PBEsol predicts that AlWMo [Imm2] has an electronic density of states near the Fermi level (within about 0.2 eV) of 0.650 states/eV per atom and an average band velocity magnitude at EF of 4.791 10⁵ m/s.
PET-OMAD-S (machine-learned potential) gives ordered Sn0.125Si0.875 [Cm] a mean atomic volume of 21.6 Å^3/atom.
GW (G0W0 from PBE) predicts that ordered W0.5Mo0.5Te2 [P-6m2] has a calculated band-gap energy of 1.07 eV.
LDA predicts that spinel Y2CdS4 [Fd-3m] (+3% biaxial strain in the (001) plane) has a mean atomic volume of 24.4 Å^3/atom.